{"compound": "C9H11Cd2NO13", "space_group": "#2", "system": "(001) facet, outermost layer H, subsurface 2 H (out of H2O), half a layer of H, O (out of H2O), O, HO and Cd", "method": "r2SCAN+rVV10", "outward displacement of the outermost H atoms relative to the slab centre [Å]": -0.29}
{"compound": "AuMn", "space_group": "#123", "system": "(001) facet, outermost layer half a layer of Au, subsurface Mn", "method": "DFT (r2SCAN)", "outward displacement of the outermost Au atoms relative to the slab centre [Å]": -0.04}
{"compound": "Ru3W", "space_group": "#194", "system": "(10-10) facet, outermost layer 2 Ru, subsurface WRu", "method": "DFT (r2SCAN)", "outward displacement of the outermost Ru atoms relative to the slab centre [Å]": -0.10}
{"compound": "AlCo2B2", "space_group": "#65", "system": "(111) facet, outermost layer B, subsurface Co", "method": "DFT (r2SCAN)", "outward displacement of the outermost B atoms relative to the slab centre [Å]": 0.01}
{"compound": "Hf2N2S", "space_group": "#71", "system": "(001) facet, outermost layer half a layer of S, subsurface Hf", "method": "DFT (r2SCAN)", "outward displacement of the outermost S atoms relative to the slab centre [Å]": -0.12}
{"compound": "Sn2RuLa5", "space_group": "#55", "system": "(100) facet, outermost layer La, subsurface La and Sn", "method": "DFT (r2SCAN)", "outward displacement of the outermost La atoms relative to the slab centre [Å]": -0.05}
{"compound": "Ni2La3B2N3", "space_group": "#139", "system": "(110) facet, outermost layer half a layer of Ni, subsurface La3B2N3", "method": "DFT (r2SCAN)", "outward displacement of the outermost Ni atoms relative to the slab centre [Å]": -0.28}
{"compound": "In4Pd2Sc", "space_group": "#123", "system": "(101) facet, outermost layer half a layer of Sc, subsurface In", "method": "DFT (r2SCAN)", "outward displacement of the outermost Sc atoms relative to the slab centre [Å]": -0.41}